[r2SCAN+rVV10//rev-vdW-DF2] decomposition of surface-bound CO into carbon and O adatoms on Rh(100) (remark: the same calculation in rev-vdW-DF2 missed its lab check): activation barrier from the adsorbed reactant = 2.01 eV, energy of the transition state relative to the gas-phase reactant = -0.32 eV
[optB88-vdW//rev-vdW-DF2] the reaction Mo(PhMe)2* → Mo(cyclo[C(CH2)CHCHCHCHCH])(PhMe)* + H* on Mo(110) precovered with 9.1 NH per nm², 1.75 nm² cell (remark: the same calculation in rev-vdW-DF2 missed its lab check on clean surfaces' barriers; the layer has a lower arrangement that the search missed; the barrier may be too high, as the path starts above the reactants' lowest state; the layer rearranges into a higher form than its reference, and a lower one may exist): activation barrier from the adsorbed reactant = 0.95 eV, energy of the transition state less that on the clean surface, both relative to the gas = 1.64 eV
[optB88-vdW//rev-vdW-DF2] reaction IrCp(CO)2* → IrCp(CO)* + CO* on Ir(111) precovered with 1.2 (Cp) per nm², surface cell area 1.61 nm² (remark: the same calculation in rev-vdW-DF2 missed its lab check on clean surfaces' barriers; an adsorbate's ring lies on the surface, and has nearly left its metal): activation barrier from the adsorbed reactant = 0.40 eV
[rev-vdW-DF2] HCOOH* → CHOH* + O* on Ru(0001) precovered with 5.9 Cl/nm², surface cell area 1.02 nm² (remark: this method missed its lab check on clean surfaces' barriers): activation barrier from the adsorbed reactant = 1.07 eV, energy of the transition state less that on the clean surface, both relative to the gas = 0.48 eV